First-principles data

* InSb5Te9 [#8], isolated sheet, N = 2 layers: DFT (LDA) theoretical minimum direct band gap 0.454 eV
* (100)-oriented ordered Ga0.4Al0.6P surface [#5], 8.6 Å thick: DFT-HSE06 theoretical minimum direct band gap 1.498 eV
* (11-20)-oriented ordered In0.5Al0.5Te surface [#160], 8.1 Å thick: DFT-HSE06 theoretical minimum direct band gap 0.819 eV
* In4GaAs2Sb3 [Imm2], (100) surface, 8.9 Å film: DFT-r2SCAN theoretical minimum direct band gap 0.904 eV
* (100)-oriented CsNaTe surface [#129], 13.1 Å thick: DFT-HSE06 theoretical minimum direct band gap 2.528 eV
* (11-20)-oriented corundum-type gallia surface, 5.0 Å thick: HISS theoretical minimum direct band gap 4.228 eV [observed: bulk Ga2O3 (corundum, R-3c): smallest direct gap = 5.32 eV]
* InSe2 [C2/m], sheet, 2 layers: HSE03 theoretical minimum direct band gap 1.311 eV
* (11-20)-oriented BaPtTeO6 surface [#149], 10.5 Å thick: DFT (LDA) (remark: doubtful: the cells may differ in a second way, such as a distortion that only some of them made, so their differences needn't come from the stated change) theoretical minimum direct band gap 0.698 eV